DFT results

* amorphous InGaZnO4, Ga atom (bonded to 4 O at 1.80 to 1.88 Å), defect-free, quenched sample 8: r2SCAN with semicore states (remark: such values missed their lab check; a learned potential made the glass) ⁷¹Ga NMR quadrupolar coupling parameter C_Q -17.3 MHz